Computed values

InGaAs2 (space group I-42d) / PBEsol+D3(BJ) (remark: doubtful: it includes the strain energy of another functional's geometry) / E_f -0.19 eV atom⁻¹
Ca3AsClBr2 (space group P4/mmm) / r²SCAN / theoretical widest band gap in the vicinity of the Fermi level 2.025 eV / theoretical HOMO-LUMO energy gap ΔEHL 2.025 eV
In5AlAs2Sb4 (space group P1) / r²SCAN / theoretical HOMO-LUMO energy gap ΔEHL 0.000 eV
ScFe2Pt9 (space group P4/mmm), cobalt at the platinum position (site 4 of 4), dopant: Co, 5.56% / PBEsol (remark: not the ground state) / electronic density of states near the Fermi level (within about 0.4 eV) 0.873 states/eV per atom / electron spin polarization in an energy window around EF -21.06 % / total spin magnetic moment of the cell 19.32 μB / highest spin magnetic moment among all atomic sites 3.329 μB
Ba2SrS3, (100)-oriented film, ~11 Å slab cut parallel to the {110} planes of the cubic parent structure / HISS / EA 1.57 eV
NiV2O6(010) surface (space group Amm2), slab thickness = 5.3 Å / HSE06 / highest spin magnetic moment among all atomic sites 1.653 μB
PdAuNiSn2(11-20) surface (space group P3m1), slab thickness = 8.7 Å / r²SCAN / surface energy per unit area 0.91 J/m²
AgP2VS6, antimony at the phosphorus position in a sheet, sublattice concentration 1/4 / N12-SX (remark: not the ground state; doubtful) / E_vac − E_VBM 6.69 eV